Simulation summary

## monoclinic Ga2AuAgZrMg2 [P2/m]
PET-MAD-S 1.6 (machine-learned potential) results
transverse speed of sound in a polycrystal: 2.441 km/s
elastic Debye temperature: 304.6 K

## CdHgZn2Te3Se [Pm]
Stillinger-Weber (force field) results
transverse speed of sound in a polycrystal: 1.835 km/s
elastic Debye temperature: 198.1 K

## hexagonal Ni5Co [P-6m2]
DFT-r2SCAN results
transverse speed of sound in a polycrystal: 3.241 km/s
elastic Debye temperature: 491.6 K

## monoclinic Rb2CsI3Br6 [C2/m]
PET-OMat-S (machine-learned potential) results
transverse speed of sound in a polycrystal: 0.846 km/s
elastic Debye temperature: 81.24 K